N2Sc3Y3Zn2 (R-3m), superlattice period 2 + 2 / DFT (PBEsol) / enthalpy of formation: -0.92 eV atom⁻¹
Mg2Cd4S4TeSe (Cm) / DFT (r2SCAN) / CBM effective mass: 0.17 m_e
KO3Ti (C2/m) / DFT (PBEsol) / enthalpy of formation: -2.36 eV atom⁻¹
CsZnAs (P63/mmc) / DFT (r2SCAN) (remark: doubtful) / CBM effective mass: 0.09 m_e
BaCaIn2Sb4Sr (P2_1/m), superlattice period 2 + 2 / DFT (r2SCAN) / enthalpy of formation: -0.86 eV atom⁻¹
NiAs-type AlP (P63/mmc) / hybrid DFT (HSE06) / calculated band gap: 0.00 eV; vs experimental value: AlP (F-43m): band gap 2.45 eV (300 K)
orthorhombic silicon disulfide / QSGW / calculated band gap: 5.59 eV
titanium dioxide (I4_1/amd) / hybrid DFT (HSE06) (remark: doubtful) / directionally averaged hole effective mass (harmonic mean): 1.288 m_e; vs experimental value: TiO2 (anatase, I41/amd): hole mass 0.8 m_e
CdTi2Si (R-3m) / DFT (PBEsol) / R(589 nm): 49.48 % / index of refraction at 589 nm: 2.888 / extinction coefficient κ (λ = 589 nm): 2.784 / index of refraction at 193 nm: 1.023 / extinction coefficient κ (λ = 193 nm): 2.241
AlCo4Fe2Ga (Pmmn), superlattice period 2 + 2 / DFT (PBEsol) / average distance between Ga and its 8 nearest neighbours: 2.439 Å
La6LuO2Y (P4/mmm), superlattice period 1 + 1 / DFT (r2SCAN) / volume: 27.8 Å³/atom
Ga2Pt2Rh (Cmmm) / PET-OMat-S (machine-learned potential) / Debye temperature from elastic constants: 206.9 K
LuNi2Sb (P63/mmc) / PET-OMat-S (machine-learned potential) / elastic constant C44: 58.59 GPa / maximum phonon frequency at Γ (simulation cell): 208.8 cm⁻¹ / Poisson's ratio ν_H in the Hill approximation: 0.309 / longitudinal sound velocity v_l (polycrystalline): 4.262 km/s / polycrystalline shear wave velocity: 2.240 km/s / Debye temperature from elastic constants: 290.4 K
AlGaRh2 (R-3m), superlattice period 2 + 2 / PET-MAD-S 1.6 (machine-learned potential) / volume: 13.3 Å³/atom
O4VW (Pmn2_1), superlattice period 2 + 2 / vdW-DF-C09 / N(E) within ~0.4 eV of E_F: 0.475 states/eV per atom / spin polarization around the Fermi energy: 34.54 % / highest spin moment of any atom: 1.593 μ_B
TaRh (P4/mmm) / RPA@r²SCAN / enthalpy of formation: -0.47 eV atom⁻¹
Hg5Se2Te4Zn (P3m1) / SevenNet-0 (machine-learned potential) / elastic constant C44: 7.95 GPa / maximum phonon frequency at Γ (simulation cell): 184.2 cm⁻¹ / Poisson's ratio ν_H in the Hill approximation: 0.388 / longitudinal sound velocity v_l (polycrystalline): 2.586 km/s / polycrystalline shear wave velocity: 1.105 km/s / Debye temperature from elastic constants: 115.2 K
GaNb (I4_1/amd) / DFT (PBEsol) / N(E) within ~0.4 eV of E_F: 0.343 states/eV per atom
NbPt2Se6TaTe2 (P3m1), superlattice period 2 + 2 / optB88-vdW (remark: doubtful: it includes the strain energy of another functional's geometry) / enthalpy of formation: -0.45 eV atom⁻¹
HgSe2Sn, isolated sheet, parallel-stacked bilayer, Se on top of Sn / rVV10 (remark: doubtful) / valence band maximum below the vacuum level: 4.67 eV
CoSe, sheet, two layers, turned 180°, Se over Co / optB86b-vdW / WF: 4.56 eV
YPt2Ga2 (P4/nmm) / DFT (r2SCAN) / volume: 18.3 Å³/atom
Ca2CdSe4Zn (Pmm2) / hybrid DFT (HSE06) / enthalpy of formation: -1.32 eV atom⁻¹
Ag2AsS4Sn (P1) / PET-OMAD-S (machine-learned potential) / compression modulus: 52 GPa